DFT results

Zr3Mo3N4 (space group R32), substitutional vanadium on the Zr site, 1 in 12 by r²SCAN → substitution energy 1.08 eV
Co3Pt (space group I4/mmm) by MEAM (force field) (remark: without LO-TO splitting) → highest zone-center phonon 236 cm-1
Cu4TeSeS2 (space group P1) by SOGGA → calculated band gap 0.00 eV
Au3Sb2 (space group Pbam), (010)-oriented surface, 16.8 Å film by DFT-LDA (remark: doubtful: it includes the strain energy of another functional's geometry) → surface energy 0.58 J/m2